With HSE06, we obtain for tetragonal Sc2PtCu2 (space group I4/mmm) (under uniaxial strain of -0.8% in the [110] direction) a calculated band gap of 0.00 eV.